{"compound": "SnSi₂Ge₃", "space_group": "P3m1", "method": "PET-OMAD-S (machine-learned potential)", "C44 [GPa]": 28.67}
{"compound": "zinc tin nitride", "space_group": "P4̄m2", "method": "PET-OMat-S (machine-learned potential)", "C44 [GPa]": 94.27, "Hill-averaged Poisson ratio": 0.281, "longitudinal wave speed cL in a polycrystal [km s⁻¹]": 5.950, "speed of sound (shear waves, polycrystal) [km s⁻¹]": 3.283, "Debye characteristic temperature from elastic data [K]": 452.8}